DFT results

r2SCAN run on tetragonal TiAlN (space group I-4m2), vanadium at the Ti position, 1 in 10 finished: substitution energy = 0.50 eV
LDA run on cubic Mg2Si (space group Fm-3m), (311) surface, 17.2 Å film finished: work function = 3.93 eV
PBEsol run on Ti3VC3 (space group Cmcm), (001) surface, 10.8 Å film finished: surface energy = 1.93 J/m2
r2SCAN run on NiPd3Au2Zn2 (space group Fmmm) finished: volume = 14.7 Å³/atom